Computed values

a 3-atom Re cluster on Si(100)-(2×1), with one H on each dimer atom, lowest form found, including any reaction with the surface | rev-vdW-DF2 (remark: the same calculation in r2SCAN+rVV10 missed its lab check; may include a change of the surface itself; an atom lies within the surface; it reacts with the surface, and a lower structure may well be missing) | per-atom energy with the bulk metal as zero 2.31 eV | cluster binding energy per atom with respect to atoms in vacuum (> 0 if bound) 5.77 eV
Fe_4/GaN(10-10) (clean surface), lowest total energy among the structures sampled, no cluster-surface reaction | rev-vdW-DF2 (remark: the same calculation in r2SCAN+rVV10 missed its lab check; rests on an intact structure that is metastable against reacting with the surface; the flat form isn't level) | per-atom energy with the bulk metal as zero 1.49 eV | cluster binding energy per atom with respect to atoms in vacuum (> 0 if bound) 3.54 eV | energy to split into supported clusters of 2 and 2 atoms 0.73 eV